Simulation summary

rev-vdW-DF2 predicts that the reaction Ru(CH3)Cp(CO)2* → Ru(CH2)Cp(CO)2* + H* on Ru(0001) precovered with 1.9 (Cp) per nm² (periodic surface cell of 1.59 square nanometres) (remark: this method missed its lab check on clean surfaces' barriers; the clean surface's value is doubtful) has a transition-state energy relative to that on the clean surface, both referenced to the gas phase of 0.21 eV.
r2SCAN+rVV10//rev-vdW-DF2 predicts that the reaction N2O* → NO* + N* on Rh(111) precovered with 1.3 hfac per nm² (1.57 nm² cell, hfac: hexafluoroacetylacetonate) (remark: the same calculation in rev-vdW-DF2 missed its lab check on clean surfaces' barriers; the slab's lower magnetic state isn't used; the clean surface's cell may differ in width) has a transition-state energy relative to that on the clean surface, both referenced to the gas phase of 0.12 eV.
RPBE//rev-vdW-DF2 predicts that the reaction Ir(cod)(Cp)* → Ir(cyclo[CCH2CH2CHCHCH2CH2CH])(Cp)* + H* on Ir(111) precovered with 1.2 (Cp) per nm² (1.61 nm² cell, cod: 1,5-cyclooctadiene) (remark: it binds differently on the clean surface) has a transition-state energy relative to that on the clean surface, both referenced to the gas phase of -0.36 eV.
r2SCAN+rVV10//rev-vdW-DF2 predicts that the reaction Al(CH3)2Cl* → Al(CH3)Cl* + CH3* on Al-terminated RuAl(100) precovered with 1.9 dmbd per nm² (1.61 nm² cell, dmbd: 2,3-dimethylbutadiene) (remark: the same calculation in rev-vdW-DF2 missed its lab check on clean surfaces' barriers; the clean surface's cell may differ in width) has a transition-state energy relative to that on the clean surface, both referenced to the gas phase of -0.19 eV.
optB88-vdW//rev-vdW-DF2 predicts that the reaction AlH3(N(CH3)3)* → AlH2(N(CH3)3)* + H* on Al-terminated θ-CuAl2(001) precovered with 1.1 hfac per nm² (1.83 nm² cell, hfac: hexafluoroacetylacetonate) (remark: the same calculation in rev-vdW-DF2 missed its lab check on clean surfaces' barriers; the clean surface's cell may differ in width) has a transition-state energy relative to that on the clean surface, both referenced to the gas phase of -0.53 eV.
r2SCAN+rVV10//rev-vdW-DF2 gives the surface reaction HCHO(ads) → HCO(ads) + H(ads) on Mo(110) precovered with 2.3 ethylcyclopentadienyl groups per nm² (periodic surface cell of 1.75 square nanometres) (remark: the same calculation in rev-vdW-DF2 missed its lab check on clean surfaces' barriers; the clean surface's cell may differ in width) a transition-state energy relative to that on the clean surface, both referenced to the gas phase of 0.30 eV.
RPBE//rev-vdW-DF2 predicts that the reaction Pt(CH3)3(Cp)* → Pt(CH2)(CH3)2(Cp)* + H* on Si-terminated PtSi(011) (axes b < a < c) precovered with 3.8 CH3 per nm² (periodic surface cell of 1.58 square nanometres) (remark: it binds differently on the clean surface) has a transition-state energy relative to that on the clean surface, both referenced to the gas phase of 0.52 eV.
r2SCAN+rVV10//rev-vdW-DF2 predicts that the reaction Ni(iPr-amd)2* → Ni(CH3CH(CH3)NC(CH3)NC(CH3)CH3)(iPr-amd)* + H* on Al/Ni-terminated NiAl(110) precovered with 0.6 iPr-amd per nm² (1.64 nm² cell, iPr-amd: N,N'-diisopropylacetamidinate) (remark: the same calculation in rev-vdW-DF2 missed its lab check on clean surfaces' barriers; the clean surface was searched harder than the layer; it binds differently on the clean surface) has a transition-state energy relative to that on the clean surface, both referenced to the gas phase of 0.42 eV.